According to HSEsol, In2N7Sc5 (#12) (ordered C2/m structure with 33% unlike-atom pairs) (remark: doubtful: it includes the strain energy of another functional's geometry) has an energy relative to the C2/m order with 38% unlike pairs of 0.475 meV/atom.